LaCuO2 (space group P6_3/mmc, hexagonal)
functional: HSE06
E_form: -2.49 eV atom⁻¹